a-In-Zn-O (cation ratio In:Zn = 2:1), In atom (bonded to 6 O; 2.82 Å from the defect) at interstitial H (charge +1; as a hydroxyl; nearest metals In at 2.6 Å, In at 2.7 Å, In at 2.8 Å, In at 2.9 Å and In at 3.0 Å); r2SCAN (remark: not checked against measurements; a learned potential made the glass; without the cell's charged background, about 0.2 eV higher per unit of positive charge; with the core hole its sign may differ); initial-state indium 1s core-electron binding energy minus its mean value in the film without defects -0.05 eV; change in the atom's initial-state In 1s binding energy on introducing the defect 0.09 eV
amorphous mixed oxide of indium, gallium and zinc in the atomic proportions 10:1:1, In atom (with a share of the trapped electrons; neighbours O at 2.06, 2.14, 2.15 and 2.45 Å; nearest metal In at 2.85 Å; 2.05 Å from the defect) at an O vacancy (charge 0; the missing O was bonded to 3 In and 1 Zn; nearest metals In at 2.1 Å, In at 2.1 Å, Zn at 2.6 Å, In at 2.9 Å and Zn at 3.7 Å); r2SCAN (remark: not checked against measurements; a learned potential made the glass; with the core hole its sign may differ); initial-state indium 1s core-electron binding energy minus its mean value in the film without defects 0.23 eV; change in the atom's initial-state In 1s binding energy on introducing the defect 0.15 eV
a-In-Ga-O (cation ratio In:Ga = 1:2), In atom (bonded to 6 O; 3.01 Å from the defect) at interstitial H (charge +1; as a hydroxyl; nearest metals Ga at 2.4 Å, In at 2.8 Å, Ga at 2.8 Å, In at 3.0 Å and Ga at 3.1 Å); r2SCAN (remark: not checked against measurements; a learned potential made the glass; without the cell's charged background, about 0.2 eV higher per unit of positive charge; with the core hole its sign may differ); initial-state indium 1s core-electron binding energy minus its mean value in the film without defects 0.21 eV; change in the atom's initial-state In 1s binding energy on introducing the defect 0.25 eV
amorphous mixed oxide of indium, gallium and zinc in the atomic proportions 3:2:1, In atom (bonded to 5 O; 3.56 Å from the defect) at interstitial H (charge -1; as a hydroxyl; nearest metals Ga at 2.4 Å, In at 2.5 Å, In at 2.8 Å, In at 3.0 Å and In at 3.6 Å); r2SCAN (remark: not checked against measurements; a learned potential made the glass; it may ionize in a larger cell; metals trap two of the electrons, and in HSE06 such forms are almost never as stable as charge +1; without the cell's charged background, about 0.2 eV higher per unit of positive charge; with the core hole its sign may differ); initial-state indium 1s core-electron binding energy minus its mean value in the film without defects -0.53 eV; change in the atom's initial-state In 1s binding energy on introducing the defect -0.35 eV
a-In-Zn-O (cation ratio In:Zn = 1:1), In atom (bonded to 5 O; to 6 O without the defect; 3.78 Å from the defect) at an O vacancy holding one H (charge -1; as H on metal; the missing O was bonded to 1 In and 2 Zn; nearest metals Zn at 1.8 Å, In at 2.4 Å, Zn at 2.4 Å, In at 3.4 Å and Zn at 3.7 Å); r2SCAN (remark: not checked against measurements; a learned potential made the glass; it may ionize in a larger cell; metals trap two of the electrons, and in HSE06 such forms are almost never as stable as charge +1; without the cell's charged background, about 0.2 eV higher per unit of positive charge; with the core hole its sign may differ); initial-state indium 1s core-electron binding energy minus its mean value in the film without defects 0.05 eV; change in the atom's initial-state In 1s binding energy on introducing the defect -0.15 eV
amorphous mixed oxide of indium, gallium and zinc in the atomic proportions 3:1:1, In atom (neighbours O at 2.07, 2.07, 2.11, 2.19 and 2.22 Å; nearest metal Zn at 3.06 Å; 2.64 Å from the defect) at interstitial H (charge +1; as a hydroxyl; nearest metals In at 2.6 Å, Ga at 2.7 Å, In at 2.7 Å, In at 2.8 Å and In at 2.8 Å); r2SCAN (remark: not checked against measurements; a learned potential made the glass; without the cell's charged background, about 0.2 eV higher per unit of positive charge; with the core hole its sign may differ); initial-state indium 1s core-electron binding energy minus its mean value in the film without defects 0.09 eV; change in the atom's initial-state In 1s binding energy on introducing the defect 0.35 eV
a-In-Ga-O (cation ratio In:Ga = 1:1), In atom (bonded to 6 O; 3.55 Å from the defect) at interstitial H (charge +1; as a hydroxyl; nearest metals In at 2.7 Å, In at 2.7 Å, In at 2.8 Å, Ga at 3.0 Å and Ga at 3.4 Å); r2SCAN (remark: not checked against measurements; a learned potential made the glass; without the cell's charged background, about 0.2 eV higher per unit of positive charge; with the core hole its sign may differ); initial-state indium 1s core-electron binding energy minus its mean value in the film without defects 0.34 eV; change in the atom's initial-state In 1s binding energy on introducing the defect 0.14 eV
amorphous In-Ga oxide (In:Ga = 3:1), In atom (bonded to 5 O; 3.52 Å from the defect) at interstitial H (charge -1; as H on metal; nearest metals In at 1.8 Å, In at 2.1 Å, In at 2.3 Å, In at 2.8 Å and In at 3.5 Å); r2SCAN (remark: not checked against measurements; a learned potential made the glass; usually not the lowest form at this charge; without the cell's charged background, about 0.2 eV higher per unit of positive charge; with the core hole its sign may differ); initial-state indium 1s core-electron binding energy minus its mean value in the film without defects -0.24 eV; change in the atom's initial-state In 1s binding energy on introducing the defect -0.31 eV
In2O3 (amorphous), In atom (with a share of the trapped electrons; neighbours O at 2.09, 2.13, 2.27 and 2.29 Å; nearest metal In at 2.82 Å; 2.5 Å from the defect) at interstitial H (charge -1; as a hydroxyl; nearest metals In at 2.5 Å, In at 2.6 Å, In at 2.8 Å, In at 2.9 Å and In at 3.3 Å); r2SCAN (remark: not checked against measurements; a learned potential made the glass; it may ionize in a larger cell; metals trap two of the electrons, and in HSE06 such forms are almost never as stable as charge +1; without the cell's charged background, about 0.2 eV higher per unit of positive charge; with the core hole its sign may differ); initial-state indium 1s core-electron binding energy minus its mean value in the film without defects 0.49 eV; change in the atom's initial-state In 1s binding energy on introducing the defect 0.19 eV
amorphous In-Ga oxide (In:Ga = 2:1), In atom (bonded to 6 O; 3.67 Å from the defect) (the lower in shift of 2 such) at an O vacancy (charge 0; the missing O was bonded to 2 In and 1 Ga; nearest metals In at 1.6 Å, Ga at 1.7 Å, In at 2.6 Å, In at 3.3 Å and In at 3.6 Å); r2SCAN (remark: not checked against measurements; a learned potential made the glass; with the core hole its sign may differ); initial-state indium 1s core-electron binding energy minus its mean value in the film without defects -0.21 eV; change in the atom's initial-state In 1s binding energy on introducing the defect 0.03 eV